| crystal | symmetry | system | experimental value | theory | remark | result |
|---|---|---|---|---|---|---|
| Si3GeO8 | Pmmm | - | - | DFT-r2SCAN | - | static permittivity 11.5 |
| TaWNb2C4 | P3m1 | - | - | BLYP | doubtful: it includes the strain energy of another functional's geometry | energy of formation -0.25 eV/atom |
| K2LuTlI6 | R3 | - | - | DFT-PBEsol | - | static permittivity 8.9 |
| Na2HgSnCl6 | R3 | - | - | PET-MAD-S 1.6 (machine-learned potential) | - | energy of formation -1.40 eV/atom |
| RbGe | P-62m | - | - | GW (G0W0@PBEsol) | - | calculated smallest direct gap 2.256 eV |
| YSc2Al3N6 | P-3m1 | - | - | r2SCAN+rVV10 | - | volume 10.3 Å³/atom |
| Pd2Tl3 | P-3m1 | - | - | PET-OMat-S (machine-learned potential) | - | volume 23.1 Å³/atom |
| CdMg2O3 | P3m1 | - | - | ωB97X | - | calculated smallest direct gap 7.361 eV |
| In3GaB2P6 | P3m1 | - | - | DFT-PBEsol | without LO-TO splitting | top optical phonon 734 cm-1 |
| HgZn2Te3 | Imm2 | - | - | DFT (LDA) | - | hole mass (harmonic mean over directions) 0.116 m_e; shear modulus (Hill average) 21.81 GPa; Young's modulus (Hill average) 57.42 GPa; Poisson's ratio (Hill average) 0.316; longitudinal speed of sound in a polycrystal 3.469 km/s |
| Ga4BP5 | I-4 | - | - | PET-MAD-S 1.6 (machine-learned potential) | - | lowest optical phonon at the zone centre (negative if imaginary) 127.6 cm⁻¹; mean lattice thermal conductivity at 300 K 36.21 W/(m K); lattice thermal conductivity across the c axis at 300 K 36.54 W/(m K); lattice thermal conductivity along the c axis at 300 K 35.53 W/(m K); mean lattice thermal conductivity at 300 K with a single isotope of each element 37.66 W/(m K) |
| BaCuAs2 | R-3m | - | - | optB88-vdW | - | density of states within about 0.2 eV of the Fermi level 0.608 states/eV per atom |
| NiTaF6 | Fm-3m | - | - | PET-OMat-S (machine-learned potential) | - | volume 17.9 Å³/atom |
| CaNiAg4 | P-6m2 | - | - | DFT-PBEsol | - | density of states within about 0.2 eV of the Fermi level 0.387 states/eV per atom; shear modulus (Hill average) 36.01 GPa; Young's modulus (Hill average) 95.74 GPa; elastic constant C11 134.7 GPa; elastic constant C12 65.97 GPa; elastic constant C13 68.31 GPa |
| LuCuO2 | R-3m | - | - | N12 | without LO-TO splitting | top optical phonon 679 cm-1 |
| Sr2TiAlO6 | Fm-3m | - | - | DFT (LDA) | - | energy of formation -3.55 eV/atom |
| MgGa2Se3Te | P1 | - | - | DFT-r2SCAN | - | mean electronic relative permittivity 6.297; long-wavelength refractive index (mean over directions) 2.509 |
| L21 MnCo2Ge | - | - | - | DFT-PBEsol | - | lowest optical phonon at the zone centre (negative if imaginary) 223.6 cm⁻¹ |
| TaVCo6 | Cmmm | - | - | SevenNet-0 (machine-learned potential) | - | lowest optical phonon at the zone centre (negative if imaginary) 87.64 cm⁻¹ |
| SrLuZn2Si2 | P-3m1 | constrained to the SrLaZn2Si2 lattice | - | DFT-r2SCAN | - | mean distance to the nearest neighbour 2.733 Å; mean distance from the Lu site to its 12 nearest neighbours 3.118 Å |
| Pd2Si3 | P63/mmc | +2.4% uniaxial strain along [0001] | - | DFT-r2SCAN | - | lattice constant a 3.828 Å; lattice constant c 12.49 Å; density 6.227 g/cm³; mean distance to the nearest neighbour 2.479 Å; shortest distance from Si to its first shell of neighbours 2.453 Å; longest distance from Si to its first shell of neighbours 2.585 Å |
| Cs2TeBr3Cl3 | Cm | - | - | HSE12 | - | calculated smallest direct gap 3.536 eV; hole mass (harmonic mean over directions) 1.562 m_e; shear modulus (Hill average) 4.70 GPa; Young's modulus (Hill average) 11.84 GPa; Poisson's ratio (Hill average) 0.261; longitudinal speed of sound in a polycrystal 1.979 km/s |
| Li7TaO6 | R3 | biaxially strained by -2.4% in the (0001) plane | - | HISS | - | calculated smallest direct gap 7.275 eV |
| Hg2BC2 | I4/mmm | - | - | DFT-HSE06 | without LO-TO splitting | top optical phonon 1442 cm-1 |
| beta-HfMo2O8 | C2/c | biaxially strained by -2% in the (001) plane | - | DFT-r2SCAN | without LO-TO splitting | top optical phonon 1027 cm-1 |
| wurtzite GaAs | P63mc | - | GaAs (zincblende, F-43m): band gap 1.43 eV | SCAN0 | - | calculated smallest direct gap 2.076 eV |
| H8PNF2 | F-43m | - | - | DFT (LDA) | - | volume 7.0 Å³/atom |
| Na | Im-3m | -0.75% biaxial strain in the (111) plane | - | r2SCAN+D3(BJ)-ATM | doubtful: the k-mesh, or the interpolation on it, may be too coarse | energy relative to the unstrained cell 0.174 meV/atom |
| Fr2Cs3RbH6 | Cm | - | - | DFT-HSE06 | - | calculated band gap 3.13 eV |
| α-B | R-3m | at 2.5 GPa | B (phase not stated) at ambient pressure: band gap 1.55 eV (298 K) | DFT-HSE06 | - | calculated band gap 2.09 eV |
| Zn2Cd3S2Te3 | Imm2 | - | - | PBEsol+D3 | - | energy of mixing from Cd5S2Te3 and Zn5S2Te3 in the Imm2 structure -3.655 meV/atom |
| Al3PAsSb | P3m1 | +1.6% biaxial strain in the (11-20) plane | - | DFT-r2SCAN | - | energy relative to the unstrained cell 5.788 meV/atom; mean in-plane stress, positive in tension 2.371 GPa |